When an O atom (bonded to 1 In and 2 Ga; 2.77 Å from the defect) at interstitial H (charge -1; as H on metal; nearest metals Ga at 1.6 Å, In at 1.9 Å, Ga at 2.9 Å, Ga at 3.3 Å and In at 3.6 Å) in amorphous indium gallium oxide with an atomic In:Ga ratio of 1:2 is calculated with r²SCAN (remark: such values missed their lab check; a learned potential made the glass; usually not the lowest form at this charge), the C_Q(¹⁷O) is 4.99 MHz and the asymmetry ηQ of the quadrupole coupling tensor is 0.30.
We ran RPBE//rev-vdW-DF2 on the net deposition reaction 5Ti(C₆H₆)₂(g) + 3Si₂H₆(g) = Ti₅Si₃(s) + 10C₆H₆(g) + 3H₂(g) + 3SiH₄(g) (remark: this method missed its lab check, putting depositions too far uphill) and found that its ΔE_elec of reaction is -8.64 eV, its reaction free energy at 200 °C with each gas at 1 bar is -13.27 eV, its reaction free energy at 300 °C with each gas at 1 bar is -14.22 eV and its reaction free energy at 400 °C with each gas at 1 bar is -15.16 eV.
We ran HSE on an N vacancy near the Si₃N₄/polar-GaN interfaces (Si₃N₄/GaN interface #1 (Ga-polar, (0001)), 3.7 Å on the amorphous Si₃N₄ side, bonded to 3 Si) (remark: one site in one model; shallow levels aren't counted; a nearby site is lower; a lower state of another sort isn't counted; the defect moves or rebonds away from this site; includes a wider rearrangement of the stack; probably a metastable form) and found that its equilibrium charge state with EF = E_VBM of GaN is 3 e.
When an extra C atom in amorphous Ta4N (in one cell, at the most stable site, with nearby atoms Ta 2.16, Ta 2.18, Ta 2.19, Ta 2.22, Ta 2.25, Ta 2.28 Å away) is calculated with r²SCAN (remark: a most stable site has a host atom moved to another place, and a lower one may have been missed; a learned potential made the glass), the vibration frequency of the softest of the three carbon modes in a static host is 553 1/cm, the second-highest of the three vibrational frequencies of C in the frozen host is 607 1/cm and the ω_max of the three C vibrational modes in the frozen-host approximation is 644 1/cm.
When a substitutional boron impurity at the silicon site adjacent to silicon on the nitrogen site in beta-N₄Si₃ (N site with 3 Si ligands, mean bond length 1.73 Å, net spin moment 0 μB when the charge is 0 and 1 μB when it is -1) is calculated with HISS + one-dimensional multiphonon theory with HSE06 coupling (remark: the same atoms are lower as another defect; one charge is never the lowest (negative U); from an extrapolated curve; such values missed their lab check badly, and real capture can be far faster), the direct MPE electron capture cross section at room temperature (initial charge 0) is 2.7e-14 cm².
We ran HSE on a substitutional platinum impurity at the silicon site in zincblende GeSi (an ordered alloy, charge +1, spin 1/2, about C3v symmetry, nucleus: Ge with 3 Si at 2.39 to 2.42 Å and 1 Pt at 2.43 Å, 2.43 Å from the atom with the most spin, mean of 3 alike) (remark: sensitive to the k-mesh; rough, as it's sensitive to the k-mesh; the isotropic part lacks core polarization) and found that its ⁷³Ge A-tensor principal component with the smallest absolute value is 0.09 MHz, its intermediate-magnitude principal value of the ⁷³Ge hyperfine tensor is -0.47 MHz and its principal ⁷³Ge HFCC of greatest magnitude is -5.67 MHz.
When wurtzite ZnO with Na on 16.7% of the cation sites and Y on 16.7% of the cation sites (stress-free, one quasi-random Zn32Na8Y8O48 cell, uniform polarization reversal through the layered hexagonal structure) is calculated with GGA-PBEsol (remark: the same calculation in r2SCAN+rVV10 missed its lab check; real films switch at far lower fields), the intrinsic Ec from the steepest slope of the path (forward) is 9.4 MV/cm and the Ec,int from the path's maximum slope, backward direction is 8.5 MV/cm.
We ran r²SCAN on substitutional Be on the Ti site in amorphous TiB₂ (sample mean, one value per site) (remark: not checked against measurements; a learned potential made the glass; some hops end in hardly any well; sites were chosen for an easy hop of the host's atom) and found that its jump barrier into an adjacent titanium vacancy is 0.49 eV.
When a substitutional yttrium impurity at the zinc site in MgSe₄Zn₃ [P4̄3m] (ordered phase of the alloy) is calculated with HSE, the nearest-neighbour Y–Se distance, charge state +1 is 2.69 angstrom and the yttrium displacement from the lattice site in the +1 charge state is 0.02 angstrom.
We ran GGA-PBEsol on the band of the O-H stretch of weakly hydrogen-bonded OH bonded to Si (the higher in wavenumber of 2 such; 2 modes per cell) at the reacting site before the step O-H* + Si(nPr)(OMe)3 → O-Si(OMe)3* + C3H8 on α-cristobalite SiO2(101) with 4.9 single silanols per nm² (1.6 nm² cell) (remark: not checked against measurements; rough, from few k-points) and found that its infrared band strength per cell, summed over the two in-plane axes is 780 km/mol.
We ran RPBE//r2SCAN+rVV10 on the reaction O-In(acac)2* + H2O → O-In(OH)(acac)* + Hacac (co-reactant's ligand exchange; following O-H* + In(acac)3 → O-In(acac)2* + Hacac; the grafted In is bonded to one O and two OH of the surface) on OH-terminated β-Ga₂O₃(010) with 5.8 terminal OH/nm² plus 5.8 bridging OH/nm² (1.37 nm² surface cell) (remark: not checked against measurements; the reference surface relaxed to a lower form) and found that its ΔE_ads before reaction (negative if bound) is -0.54 eV, its reaction energy from separated reactants to separated products is -0.63 eV, its best-site reaction energy including product desorption, from separated reactants to separated products (best of the sites found) is -1.26 eV, its reaction energy to the adsorbed product state, referenced to the separated reactants, before desorption is 0.72 eV and its desorption energy of the gas-phase product is -1.35 eV.
We ran r2SCAN+rVV10 on r2SCAN geometries on Y_i in amorphous LaAlO₃ (charge state q = +3, electron chemical potential at midgap, average over the cells' most stable sites) (remark: not checked against measurements; a learned potential made the glass) and found that its dissolution energy relative to bulk Y is -4.53 eV and its solution energy relative to a free Y atom is -8.87 eV.
We ran HSE06 on r2SCAN geometries on a Ga atom (bonded to 4 O at 1.82 to 1.85 Å) in amorphous oxide with a metal composition of In:Ga:Zn = 2:3:1 (pristine structure from quench run 4) (remark: such values missed their lab check; a learned potential made the glass) and found that its NQCC C_Q for Ga-71 is -5.7 MHz.
We ran r²SCAN on an O atom (bonded to 3 In and 1 Zn at 1.98 to 2.26 Å) in amorphous indium zinc oxide with an atomic In:Zn ratio of 1:2 (pristine structure from quench run 3) (remark: such values missed their lab check; a learned potential made the glass) and found that its C_Q(¹⁷O) is -2.44 MHz and its asymmetry ηQ of the quadrupole coupling tensor is 0.39.
We ran r²SCAN on (Mg, Si)-codoped w-AlN with Mg on 8.33% and Si on 8.33% of cation sites (biaxially strained (0%) (0001) film, single Al₄₀Mg₄Si₄N₄₈ SQS, coherent polarization reversal through the layered hexagonal phase) (remark: the same calculation in r2SCAN+rVV10 missed its lab check; real films switch at far lower fields) and found that its intrinsic Ec from the steepest slope of the path (forward) is 39.0 MV/cm and its Ec,int from the path's maximum slope, backward direction is 39.3 MV/cm.
We ran r2SCAN-D4//ωB97X-D3(BJ) on the gas-phase dissociative ionization e⁻ + Si(NMe2)(OMe) → Si(OMe) + NMe2⁺ (rearranged) + 2 e⁻ (remark: not checked against measurements) and found that its thermochemical onset at 0 K is 9.72 eV.
We ran HSE06 on r2SCAN geometries on a recoiling O atom in MgO [Fm-3m] (bonded to 6 Mg, 184-atom cell at 0 K, kicked along [0.63 1 -0.58], 40° from pointing at a bonded neighbour, on a line that passes 0.9 Å from the Mg atom 3.5 Å ahead, one trajectory after a recoil of 81 eV) (remark: not checked against measurements) and found that its stored energy E_stored of the displacement damage after structural relaxation is 9.72 eV.
When a substitutional chromium impurity at the aluminum site in Al₃As₄In [P4̄3m] (ordered phase of the alloy) is calculated with r2SCAN with HSE06 band edges (remark: less sure for a partly filled d or f shell; a charge may not be stable; this method missed its lab check), the (2-/-) charge transition level above the VBM is 1.96 eV and the (2-/-) charge transition level below the CBM is 0.19 eV.
When the protonolysis reaction HfHF₃(g) + H₂(g) → HfH₂F₂(g) + HF(g) is calculated with r2SCAN-D4//ωB97X-D3(BJ) (remark: the same calculation in ωB97M-V missed its lab check on transition metals' reaction enthalpies), the ΔH of reaction at 298 K is 231.9 kJ mol⁻¹.
When the transition state of the gas-phase abstraction Rh(MeCp)(chd) + NH2 → Rh(cyclo[CH2CHCHCHCHCH])(MeCp) + NH3 (doublet path; chd: 1,3-cyclohexadiene) is calculated with ωB97X-D3(BJ), the absolute value of the imaginary frequency is 1361 1/cm, the Rh–N bond length (additional bond between the reactants) is 2.05 angstrom, the Mayer bond order of the additional Rh–N bond between the two reactants is 0.61, the net Hirshfeld charge on the first reactant moiety is 0.12 e and the net spin population on the first reactant fragment is 0.98.
When vacancy-mediated migration of zirconium in IrO₂ [P4₂/mnm] (occupying the Ir lattice site, associated with a missing Ir atom) is calculated with RPBE on r2SCAN geometries (remark: not checked against measurements; a structure wasn't relaxed in its final electronic state), the solute–vacancy binding energy (positive = attractive) is 0.05 eV.
We ran binary-encounter-Bethe (BEB) theory on G0W0 levels//ωB97X-D3(BJ) on gaseous P(SiH3) (name: (silyl)phosphorus) (remark: not checked against measurements) and found that its position of the maximum in the electron ionisation cross-section is 56 eV.
When a Si dangling bond (backed by two C and one N) with added OH near the interface of nitrided SiO2 on 4H-SiC(11-20) (depth 0.7 Å in 4H-SiC, interface 1) is calculated with HSE (remark: one site in one model; shallow levels aren't counted; a lower structure may be missing; its depth differs with its charge), the most stable charge state from the VBM to the CBM of 4H-SiC is 0.00 e.
We ran r²SCAN on an In atom (bonded to 6 O; to 5 O without the defect; 2.70 Å from the defect) at interstitial H (charge -1; as a hydroxyl; nearest metals In at 2.5 Å, Zn at 2.6 Å, In at 2.7 Å, In at 2.7 Å and Zn at 2.8 Å) in amorphous oxide with a metal composition of In:Ga:Zn = 1:2:1 (remark: such values missed their lab check, which had only other elements; a learned potential made the glass; it may ionize in a larger cell; metals trap two of the electrons, and in HSE06 such forms are almost never as stable as charge +1; includes a lasting rearrangement of the glass) and found that its indium-115 quadrupolar coupling C_Q is 240 MHz and its asymmetry ηQ of the quadrupole coupling tensor is 0.82.